Calculated properties

AK13 run on In2Ga2Al3As7 [R3m] finished: hole mass (harmonic mean over directions) = 0.290 m_e